Relaxed structures from a DFT study of CH3N adsorbed on Al-terminated D023-ZrAl3(110)

They can include metastable forms and reference structures, such as a clean host or a free molecule. Learned potentials proposed many of the starting structures, and made any amorphous part.

A slab (Al66CH3NZr18), relaxed in rev-vdW-DF2 with the first 48 atoms held:
89
Lattice="12.1265 0 0 -0.2084 12.1247 0 0 0 25" pbc="T T F"
Al 6.063 0 6
Al 0.993 1.01 6
Al 8.05 2.021 6
Al 2.979 3.031 6
Al 10.036 4.042 6
Al 4.966 5.052 6
Al -0.104 6.062 6
Al 6.952 7.073 6
Al 1.882 8.083 6
Al 8.938 9.094 6
Al 3.869 10.104 6
Al 10.925 11.114 6
Al 3.529 0.505 7.417
Zr 10.662 1.439 7.417
Zr 5.437 2.602 7.417
Al 0.444 3.537 7.417
Al 7.502 4.546 7.417
Zr 2.508 5.481 7.417
Zr 9.41 6.644 7.417
Al 4.416 7.579 7.417
Al 11.474 8.588 7.417
Zr 6.481 9.523 7.417
Zr 1.256 10.685 7.417
Al 8.389 11.62 7.417
Al 6.063 0 8.834
Al 0.993 1.01 8.834
Al 8.05 2.021 8.834
Al 2.979 3.031 8.834
Al 10.036 4.042 8.834
Al 4.966 5.052 8.834
Al -0.104 6.062 8.834
Al 6.952 7.073 8.834
Al 1.882 8.083 8.834
Al 8.938 9.094 8.834
Al 3.869 10.104 8.834
Al 10.925 11.114 8.834
Zr 3.451 0.581 10.25
Al 10.584 1.516 10.25
Al 5.515 2.525 10.25
Zr 0.522 3.46 10.25
Zr 7.423 4.623 10.25
Al 2.43 5.558 10.25
Al 9.488 6.567 10.25
Zr 4.495 7.502 10.25
Zr 11.396 8.665 10.25
Al 6.403 9.599 10.25
Al 1.334 10.608 10.25
Zr 8.467 11.543 10.25
Al 6.065 0.002 11.585
Al 8.048 2.019 11.585
Al 10.039 4.039 11.59
Al -0.098 6.069 11.62
Al 1.876 8.077 11.62
Al 3.871 10.101 11.59
Al 1.007 1.028 11.721
Al 2.96 3.026 11.722
Al 4.971 5.072 11.722
Al 6.935 7.059 11.721
Al 8.956 9.107 11.715
Al 10.912 11.097 11.715
Zr 10.646 1.427 13.042
Zr 5.44 2.6 13.046
Zr 9.412 6.635 13.043
Zr 6.493 9.538 13.042
Zr 1.265 10.683 13.043
Zr 2.461 5.527 13.126
Al 11.408 8.653 13.322
Al 3.459 0.579 13.409
Al 0.48 3.457 13.397
Al 7.426 4.614 13.409
Al 4.497 7.543 13.397
Al 8.46 11.55 13.43
Al 6.068 0.01 14.236
Al 8.04 2.017 14.236
Al 10.008 3.996 14.242
Al 3.914 10.133 14.242
Al 11.889 5.995 14.296
Al 1.948 8.217 14.296
Al 0.993 1.013 14.536
Al 2.954 3.02 14.534
Al 4.977 5.078 14.534
Al 6.95 7.073 14.537
Al 8.972 9.094 14.549
Al 10.925 11.08 14.549
N 1.395 6.575 15.02
C 1.769 6.207 16.401
H 1.596 5.132 16.587
H 2.842 6.396 16.587
H 1.185 6.782 17.143

A slab (Al66CH3NZr18), relaxed in rev-vdW-DF2 with the first 48 atoms held:
89
Lattice="12.1265 0 0 -0.2084 12.1247 0 0 0 25" pbc="T T F"
Al 6.063 0 6
Al 0.993 1.01 6
Al 8.05 2.021 6
Al 2.979 3.031 6
Al 10.036 4.042 6
Al 4.966 5.052 6
Al -0.104 6.062 6
Al 6.952 7.073 6
Al 1.882 8.083 6
Al 8.938 9.094 6
Al 3.869 10.104 6
Al 10.925 11.114 6
Al 3.529 0.505 7.417
Zr 10.662 1.439 7.417
Zr 5.437 2.602 7.417
Al 0.444 3.537 7.417
Al 7.502 4.546 7.417
Zr 2.508 5.481 7.417
Zr 9.41 6.644 7.417
Al 4.416 7.579 7.417
Al 11.474 8.588 7.417
Zr 6.481 9.523 7.417
Zr 1.256 10.685 7.417
Al 8.389 11.62 7.417
Al 6.063 0 8.834
Al 0.993 1.01 8.834
Al 8.05 2.021 8.834
Al 2.979 3.031 8.834
Al 10.036 4.042 8.834
Al 4.966 5.052 8.834
Al -0.104 6.062 8.834
Al 6.952 7.073 8.834
Al 1.882 8.083 8.834
Al 8.938 9.094 8.834
Al 3.869 10.104 8.834
Al 10.925 11.114 8.834
Zr 3.451 0.581 10.25
Al 10.584 1.516 10.25
Al 5.515 2.525 10.25
Zr 0.522 3.46 10.25
Zr 7.423 4.623 10.25
Al 2.43 5.558 10.25
Al 9.488 6.567 10.25
Zr 4.495 7.502 10.25
Zr 11.396 8.665 10.25
Al 6.403 9.599 10.25
Al 1.334 10.608 10.25
Zr 8.467 11.543 10.25
Al 6.057 0.009 11.585
Al 8.041 2.027 11.585
Al 10.029 4.045 11.582
Al -0.101 6.064 11.583
Al 1.881 8.08 11.583
Al 3.865 10.111 11.582
Al 1.005 1.019 11.723
Al 2.973 3.018 11.748
Al 4.979 5.059 11.748
Al 6.944 7.061 11.723
Al 8.947 9.111 11.715
Al 10.908 11.106 11.715
Zr 2.47 5.519 13.004
Zr 9.432 6.649 13.039
Zr 1.251 10.663 13.039
Zr 10.648 1.455 13.05
Zr 6.466 9.537 13.051
Zr 5.418 2.621 13.152
Al 3.447 0.532 13.357
Al 0.463 3.514 13.369
Al 7.473 4.628 13.357
Al 4.441 7.561 13.369
Al 11.403 8.658 13.415
Al 8.443 11.568 13.412
Al 8.059 2.034 14.24
Al 10.029 4.058 14.246
Al -0.101 6.079 14.238
Al 1.866 8.08 14.238
Al 3.852 10.111 14.246
Al 5.842 12.115 14.24
Al 0.987 0.997 14.547
Al 6.967 7.08 14.547
Al 8.944 9.111 14.542
Al 10.908 11.109 14.541
Al 2.856 2.96 14.576
Al 5.035 5.178 14.575
N 4.528 3.497 15.249
C 5.045 2.988 16.536
H 4.88 1.9 16.627
H 6.132 3.162 16.623
H 4.549 3.481 17.391
